{"compound": "a-SiO2 with an OH site density of 4.1 sites/nm²", "system": "AlCl3 adsorbed on a full inhibitor layer of (dimethylamino)trimethylsilane (bound by SiMe3(NMe2) + H* → SiC3H9* + C2H7N; 2.8 per nm²), less one molecule per cell,, slab cell with a surface area of 1.45 nm²", "method": "optB88-vdW//r²SCAN+rVV10", "remark": "not checked against measurements; one patch of a glass that a learned potential made; the slab has a lower form", "molecular adsorption energy (negative if bound) [eV]": -1.48}
{"compound": "clean (110) facet of W", "system": "(cyclopentadienyl)trimethoxohafnium adsorbed on a full inhibitor layer of aniline (bound by aniline → C6H6N* + ½ H2; 2.0 per nm²), slab cell with a surface area of 1.48 nm²", "method": "optB88-vdW//r²SCAN+rVV10", "remark": "not checked against measurements", "molecular adsorption energy (negative if bound) [eV]": -1.18}
{"compound": "bare Cu(111)", "system": "tricarbonyl(trimethylenemethane)ruthenium adsorbed on a full inhibitor layer of butylamine (bound by BuNH2 → C4H10N* + ½ H2; 6.1 per nm²), 1.48 nm² cell", "method": "r²SCAN+rVV10", "remark": "not checked against measurements", "molecular adsorption energy (negative if bound) [eV]": -0.32}
{"compound": "TiN(111) capped with a complete NH layer in place of the next N layer", "system": "(dimethylamino)trimethylsilane adsorbed, slab cell with a surface area of 0.93 nm²", "method": "optB88-vdW//r²SCAN+rVV10", "remark": "not checked against measurements", "molecular adsorption energy (negative if bound) [eV]": -0.78}
{"compound": "a-Si3N4 surface bearing 4.3 NH2 groups and 4.3 NH groups per nm²", "system": "tricarbonyl(trimethylenemethane)ruthenium adsorbed on a full inhibitor layer of butylamine (bound by BuNH2 → C4H11N*; 1.7 per nm²), slab cell with a surface area of 1.16 nm²", "method": "ωB97M-V//r²SCAN+rVV10", "remark": "not checked against measurements; one patch of a glass that a learned potential made; the reference layer relaxed to a lower form; the slab has a lower form", "molecular adsorption energy (negative if bound) [eV]": -0.87}
{"compound": "bare Mo(110)", "system": "tetrakis(dimethylamido)hafnium adsorbed on a full inhibitor layer of ethanol (bound by EtOH → C2H5O* + ½ H2; 5.9 per nm²), 1.54 nm² cell", "method": "optB88-vdW//r²SCAN+rVV10", "remark": "not checked against measurements", "molecular adsorption energy (negative if bound) [eV]": -0.87}
{"compound": "clean (0001) facet of Ru", "system": "tetrakis(dimethylamido)hafnium adsorbed on a full inhibitor layer of C6H6 (bound by C6H6 → C6H6*; 2.5 per nm²), slab cell with a surface area of 1.57 nm²", "method": "r²SCAN+rVV10", "remark": "not checked against measurements", "molecular adsorption energy (negative if bound) [eV]": -0.85}
{"compound": "a-Al2O3 with an OH site density of 7.2 sites/nm²", "system": "MoOF4 adsorbed on a full inhibitor layer of (dimethylamino)trimethylsilane (bound by SiMe3(NMe2) + H* → SiC3H9* + C2H7N; 2.7 per nm²), slab cell with a surface area of 1.11 nm²", "method": "rev-vdW-DF2//r²SCAN+rVV10", "remark": "not checked against measurements; one patch of a glass that a learned potential made; the slab has a lower form", "molecular adsorption energy (negative if bound) [eV]": -0.44}